According to rev-vdW-DF2//r²SCAN+rVV10, initially bare anatase TiO2(101), after adsorbing 3.4 HF per nm² (1.16 nm² cell) (remark: a rebuilt layer, which a real surface needn't reach) has a shift of the vacuum level from the unmodified surface, relative to the potential deep in the slab of 0.11 eV.

According to r²SCAN+rVV10, initially pristine α-Al2O3(0001) with HCl adsorbed at 5.1 nm⁻² (1.37 nm² cell) has a shift of the vacuum level from the unmodified surface, relative to the potential deep in the slab of 2.55 eV.

At the HSE06//r²SCAN+rVV10 level, a restructured, hydroxylated h-La2O3(0001) surface bearing OH, after uptake of 0.8 HF molecules per nm² (1.20 nm² cell) (remark: a rebuilt layer, which a real surface needn't reach) shows a shift of the vacuum level from the unmodified surface, relative to the potential deep in the slab of 0.08 eV.

According to r²SCAN+rVV10, hydroxylated β-Ga2O3(010) (initially 5.8 terminal and 5.8 bridging OH/nm²) with 0.7 OH/nm² replaced by Cl (1.37 nm² cell) has a shift of the vacuum level from the unmodified surface, relative to the potential deep in the slab of 0.32 eV.

According to r²SCAN+rVV10, a-SiO2 with surface OH (rearranged structure) after OH → Cl exchange at 1.4 sites/nm² (1.45 nm² cell) (remark: one patch of a glass that a learned potential made) has a shift of the vacuum level from the unmodified surface, relative to the potential deep in the slab of 0.28 eV.

At the RPBE//r²SCAN+rVV10 level, originally adsorbate-free amorphous InGaZnO4 following oxygen-to-fluorine exchange (6.0 O removed per nm², 2 F added per O removed) (1.16 nm² cell) (remark: one patch of a glass that a learned potential made) shows a shift of the vacuum level from the unmodified surface, relative to the potential deep in the slab of 0.32 eV.

According to r²SCAN+rVV10, a rearranged form of amorphous Ta2O5 with OH, after adsorbing 6.3 HF per nm² (1.27 nm² cell) (remark: a rebuilt layer, which a real surface needn't reach; one patch of a glass that a learned potential made) has a shift of the vacuum level from the unmodified surface, relative to the potential deep in the slab of 1.12 eV.

According to r²SCAN+rVV10, AlN(10-10), with one OH on each top Al and one H on each top N, after adsorbing 8.6 HCl per nm² (0.93 nm² cell) (remark: a rebuilt layer, which a real surface needn't reach; the starting surface has a lower form) has a shift of the vacuum level from the unmodified surface, relative to the potential deep in the slab of 1.54 eV.

At the rev-vdW-DF2//r²SCAN+rVV10 level, Si(100)-(2×1):H (one H on each dimer atom) after adsorbing 5.1 HF per nm² (1.18 nm² cell) (remark: a rebuilt layer, which a real surface needn't reach; r2SCAN+rVV10 missed its lab check on level shifts) shows a shift of the vacuum level from the unmodified surface, relative to the potential deep in the slab of 0.45 eV.

According to RPBE//r²SCAN+rVV10, hydroxylated rutile SnO2(110), with 4.7 terminal OH and 4.7 bridging OH per nm², after replacing 9.3 OH per nm² by F (1.29 nm² cell) (remark: sensitive to the slab's thickness) has a shift of the vacuum level from the unmodified surface, relative to the potential deep in the slab of 2.46 eV.

At the r²SCAN+rVV10 level, 4H-SiC(0001), with one H on each top Si atom, after adsorbing 3.1 HCl per nm² (0.98 nm² cell) (remark: a rebuilt layer, which a real surface needn't reach; on the hexagonally stacked one of this polytype's two terraces; this method missed its lab check on level shifts) shows a shift of the vacuum level from the unmodified surface, relative to the potential deep in the slab of 0.39 eV.

At the RPBE//r²SCAN+rVV10 level, fluorinated ZnO(10-10) (wurtzite, rearranged, with F) + 1.5 adsorbed HF per nm² (1.34 nm² cell) (remark: a rebuilt layer, which a real surface needn't reach) shows a shift of the vacuum level from the unmodified surface, relative to the potential deep in the slab of -0.26 eV.

At the RPBE//r²SCAN+rVV10 level, the initially adsorbate-free (10-10) face of β-Si3N4 following replacement of nitrogen by oxygen (2 N out and 3 O in per event, 3.0 events/nm²) (1.32 nm² cell) (remark: a rebuilt layer, which a real surface needn't reach; this coverage is unstable against its neighbours, or a lower structure was missed) shows a shift of the vacuum level from the unmodified surface, relative to the potential deep in the slab of -0.21 eV.

At the rev-vdW-DF2//r²SCAN+rVV10 level, fluorinated MgO(111) (13.1 bridging F/nm²) after O → 2 F exchange at 2.2 sites per nm² (0.92 nm² cell) (remark: a rebuilt layer, which a real surface needn't reach) shows a shift of the vacuum level from the unmodified surface, relative to the potential deep in the slab of -1.35 eV.

At the RPBE//r²SCAN+rVV10 level, rearranged F-containing amorphous HfO2 after adsorption of 1.7 HF/nm² (1.20 nm² cell) (remark: a rebuilt layer, which a real surface needn't reach; one patch of a glass that a learned potential made) shows a shift of the vacuum level from the unmodified surface, relative to the potential deep in the slab of -0.71 eV.

According to rev-vdW-DF2//r²SCAN+rVV10, Si0.5Ge0.5(100)-(2×1), one H on each dimer atom, with 0.8 H nm⁻² subsequently substituted by Br (1.23 nm² cell) (remark: one random arrangement of the alloy; r2SCAN+rVV10 missed its lab check on level shifts) has a shift of the vacuum level from the unmodified surface, relative to the potential deep in the slab of 0.17 eV.

According to rev-vdW-DF2//r²SCAN+rVV10, monolayer MoS2, after replacing 8.6 S per nm² by 2 O each (1.40 nm² cell) (remark: a rebuilt layer, which a real surface needn't reach) has a shift of the vacuum level from the unmodified surface, relative to the potential deep in the slab of 1.57 eV.

At the RPBE//r²SCAN+rVV10 level, OH-covered m-ZrO2(-111) with 4.5 nm⁻² bridge-bonded OH, after one-for-one Br-for-OH exchange of 0.8 OH nm⁻² (1.33 nm² cell) shows a shift of the vacuum level from the unmodified surface, relative to the potential deep in the slab of 0.39 eV.

According to rev-vdW-DF2//r²SCAN+rVV10, originally adsorbate-free Ge(100) with buckled dimer rows in p(2×2) order, with 4.7 HBr nm⁻² added by adsorption (1.28 nm² cell) (remark: a rebuilt layer, which a real surface needn't reach; r2SCAN+rVV10 missed its lab check on level shifts) has a shift of the vacuum level from the unmodified surface, relative to the potential deep in the slab of 0.91 eV.

At the rev-vdW-DF2//r²SCAN+rVV10 level, the fluorinated (111) surface of bixbyite In2O3 with 3.4 bridging F atoms per nm², following adsorption of 2.3 HF per nm² (1.78 nm² cell) (remark: a rebuilt layer, which a real surface needn't reach) shows a shift of the vacuum level from the unmodified surface, relative to the potential deep in the slab of 0.18 eV.

According to RPBE//r²SCAN+rVV10, initially bare (110)-oriented InP after a surface uptake of 6.1 × 10¹⁴ HBr/cm² (1.47 nm² cell) (remark: a rebuilt layer, which a real surface needn't reach; r2SCAN+rVV10 missed its lab check on level shifts) has a shift of the vacuum level from the unmodified surface, relative to the potential deep in the slab of 1.54 eV.